{"formula": "YSc₂GaN₄", "sg": "I4̄m2, #119", "xc": "GGA-PBEsol", "m_e* [mₑ]": 0.25}